Computed values

We ran OFR2 on strontium pyrotantalate (space group No. 12) (remark: doubtful) and found that its hole eff. mass (directional harmonic avg.) is 1.729 m_e.
We ran GAM on GaTeSiAs (space group No. 156) and found that its hole eff. mass (directional harmonic avg.) is 0.248 m_e.
When ScK3F6 (space group No. 12) is calculated with HSE06 hybrid DFT (remark: doubtful), the hole eff. mass (directional harmonic avg.) is 7.314 m_e.
When Ag5Na7Sb4O16 (space group No. 3) is calculated with DFT (PBEsol), the hole eff. mass (directional harmonic avg.) is 1.708 m_e.
When a sheet of TiSnPtS6 (space group Cm) (1 layer) is calculated with r2SCAN+SOC, the hole eff. mass (directional harmonic avg.) is 0.362 m_e.
We ran BEEF-vdW on BiScSe3 (space group No. 11) and found that its hole eff. mass (directional harmonic avg.) is 0.533 m_e.
When TlHCl2 (space group No. 11) is calculated with DFT (PBEsol), the hole eff. mass (directional harmonic avg.) is 0.951 m_e.
We ran r2SCAN+SOC on Zn3S2Te (space group No. 44) (remark: doubtful) and found that its hole eff. mass (directional harmonic avg.) is 0.319 m_e.
We ran r2SCAN+D4 on an ultrathin sheet of Sb2SeS2 and found that its hole eff. mass (directional harmonic avg.) is 0.717 m_e.
When a sheet of WMo2Se3Te3 (space group Cm) (2 layers) is calculated with r2SCAN+D3(BJ) (remark: doubtful), the hole eff. mass (directional harmonic avg.) is 0.573 m_e.
When Ag4Cd2SiGeS8 (space group Pm) is calculated with DFT (PBEsol), the hole eff. mass (directional harmonic avg.) is 0.568 m_e, the median of the optical transition energies is 5.136 eV and the ΔH_mix relative to Ag2CdSiS4 (Pmn21) and Ag2CdGeS4 (Pmn21) is 0.488 meV atom⁻¹.
When Sr2SbAsO6 (space group No. 12) is calculated with HSE06 hybrid DFT (remark: doubtful), the hole eff. mass (directional harmonic avg.) is 0.689 m_e.
When Sc3BiYLaO9 (space group No. 8) is calculated with DFT (PBEsol) (remark: doubtful), the hole eff. mass (directional harmonic avg.) is 2.512 m_e.
We ran r2SCAN meta-GGA on CoNbSi (space group No. 216) and found that its hole eff. mass (directional harmonic avg.) is 0.552 m_e, its isotropic shear modulus μ (Hill approximation) is 118.0 GPa, its polycrystalline Young's modulus (Hill) is 297.3 GPa, its elastic stiffness constant C11 is 366.4 GPa, its elastic stiffness constant C12 is 127.1 GPa and its elastic stiffness constant C44 is 116.8 GPa.
We ran r2SCAN+SOC on Bi2CdK4 (space group No. 166) and found that its hole eff. mass (directional harmonic avg.) is 1.458 m_e.
We ran MS0 on SnAg2BeS4 (space group No. 82) (remark: doubtful) and found that its hole eff. mass (directional harmonic avg.) is 0.724 m_e.
We ran DFT (PBEsol) on La3BiIn4O12 (space group Pm) and found that its hole eff. mass (directional harmonic avg.) is 2.603 m_e and its ΔH_mix relative to LaInO3 (Pnma) and BiInO3 (Pnma) is 1.654 meV atom⁻¹.
We ran SOGGA on MnCa2I6 (space group No. 162) (remark: doubtful) and found that its hole eff. mass (directional harmonic avg.) is 1.077 m_e.
When Bi2Sb4O8BrCl (space group No. 139) is calculated with SG4, the hole eff. mass (directional harmonic avg.) is 0.692 m_e.
When GaAlLu2Zn2Se2Te6 (space group No. 1) is calculated with DFT (PBEsol), the hole eff. mass (directional harmonic avg.) is 0.776 m_e and the ΔH_mix relative to ZnLuAlSeTe3 (P1) and ZnLuGaSeTe3 (P1) is 0.005 meV atom⁻¹.
When Cr4Cd2SrBaO16 (space group No. 115) is calculated with DFT (PBEsol) (remark: doubtful), the hole eff. mass (directional harmonic avg.) is 2.212 m_e.
When Pt4Se3SO16 (space group No. 44) is calculated with r2SCAN meta-GGA, the hole eff. mass (directional harmonic avg.) is 2.652 m_e.
When CsAsH2 (space group No. 8) is calculated with WC, the hole eff. mass (directional harmonic avg.) is 1.971 m_e.
We ran r2SCAN meta-GGA on Al2Si2S3O3 (space group P1) and found that its hole eff. mass (directional harmonic avg.) is 1.256 m_e, its isotropic shear modulus μ (Hill approximation) is 60.31 GPa, its polycrystalline Young's modulus (Hill) is 152.0 GPa, its Hill-averaged Poisson ratio is 0.260, its isotropic aggregate VP is 7.965 km s⁻¹ and its transverse acoustic velocity vT in polycrystalline form is 4.534 km s⁻¹.